1. pristine Ru(0001), band of the Ti-N stretch of N bonded to two C and Ti (one mode per cell) at the reacting site after the step Ti(NMe2)4 → Ti(NMe2)3* + NMe2*, 1.0 nm² cell: DFT-PBEsol (remark: not checked against measurements; the product may have lower forms) surface-normal component of the infrared intensity per cell 12 km/mol